First-principles data

Calculations on hexagonal wurtzite GaN with 8.33% anion-site As doping (Ga$_{48}$N$_{44}$As$_{4}$ supercell, zero stress, monodomain) with DFT-LDA (remark: the same calculation in r2SCAN+rVV10 missed its lab check) yield a d33 of 2.8 pm/V, a d31 of -1.4 pm/V, a d15 of -3.0 pm/V and a piezoelectric strain coefficient d33,f of a laterally clamped film, along c of 2.16 pm/V. Calculations on wurtzite Al$_{0.75}$Sc$_{0.25}$N co-doped with Ca (2.08% of cation sites) and Si (2.08% of cation sites) (zero stress, one Al$_{34}$Sc$_{12}$SiCaN$_{48}$ special quasirandom structure (SQS), single-domain) with HSE06 hybrid DFT (remark: the same calculation in r2SCAN+rVV10 missed its lab check) yield a d33 of 14.0 pm/V, a d31 of -5.3 pm/V, a d15 of -2.9 pm/V and a piezoelectric strain coefficient d33,f of a laterally clamped film, along c of 8.65 pm/V.